| Compound | Symmetry | Theory | L* (CIELAB colour) | a* | Colour coordinate b* | Chroma in the CIE L*a*b* colour space |
|---|---|---|---|---|---|---|
| tetragonal GaZn₄Cu₅ | P4/mmm, #123 | DFT-r2SCAN | 81 | 3 | 1 | 3 |
| hexagonal Zr₄C₃As | P6₃/mmc, #194 | DFT-r2SCAN | 70 | -1 | -2 | 2 |
| tetragonal NiZrMg₂ | P4mm, #99 | DFT-r2SCAN | 75 | 0.00 | -6 | 6 |
| cubic SnFe₄Ta | F4̄3m, #216 | DFT-r2SCAN | 80 | -2 | 5 | 5 |
| tetragonal MgLa₂Sr | P4mm, #99 | DFT-r2SCAN | 84 | 0.00 | 2 | 2 |
| rhombohedral PtTi₃C | R3̄c, #167 | DFT-r2SCAN | 73 | -2 | -2 | 2 |
| hexagonal Pt₂IrMg₃Y₃ | P6̄2m, #189 | DFT-r2SCAN | 79 | 4 | 9 | 10 |
| tetragonal BiZnBaAs | I4/mmm, #139 | r²SCAN+rVV10 | 60 | 11 | -9 | 14 |